r²SCAN + T-matrix run on alpha-Al2O3, substitutional Ga on the Al site, neutral charge state (remark: not checked against measurements) finished: lowest resonant phonon-scattering frequency (sharp or broad, from the scattering phase shifts) = 6.0 THz
r²SCAN + T-matrix run on 4H-SiC in P6_3mc, substitutional Ca on the C site, 4H, hexagonal C site, q=+3, 1 unpaired e⁻, Ca displaced from the lattice site (remark: not checked against measurements; the defect's scattering is probably a little low; a charged defect's resonance can depend on the cell's size; leaves out scattering by the defect's spin or reorientation; rough, as its electronic state depends on the k-points) finished: lowest resonant phonon-scattering frequency (sharp or broad, from the scattering phase shifts) = 3.2 THz
r²SCAN + T-matrix run on ZnInGaO4 in R3m, P on Zn's site, ordered model, charge +3 (remark: not checked against measurements; the defect's scattering is probably a little low; a charged defect's resonance can depend on the cell's size; the real, disordered material conducts heat much less well) finished: lowest resonant phonon-scattering frequency (sharp or broad, from the scattering phase shifts) = 2.4 THz